Q: What does PBEsol give for Sc₃SbSe₂ (Immm) (at 0.5 GPa)?
A: The volume is 21.1 Å³ per atom.

Q: What does PBEsol give for Pb2GeSi (P3m1) (on the lattice of Sn2GeSi)?
A: The density of states within about 0.2 eV of the Fermi level is 0.296 states/eV per atom.